Calculations on a B_Si center (next to 1 C) in SnSi2CGe2 (P3m1) (-2% biaxial strain in the (0001) plane (indexed on the ordered cell), 25% B doping) with GGA-PBEsol yield a lattice parameter along the a axis of 3.716 angstrom, a cell parameter along the c axis of 9.271 angstrom, a mean shortest interatomic distance from the doping site of 1.561 angstrom and a change in average atomic volume of -1.352 %. With r²SCAN, we obtain for ScAlN2 (C2/m) a lattice parameter along the a axis of 15.76 angstrom, a unit-cell parameter b of 3.032 angstrom and a cell parameter along the c axis of 5.287 angstrom.